{"compound": "MgZnSe2", "space_group": "P-4m2", "system": "In on Zn's site, an ordered alloy", "method": "HSE06", "d_min(In–Se), q = +1 [angstrom]": 2.59, "indium displacement from the lattice site in the +1 charge state [angstrom]": 0.01}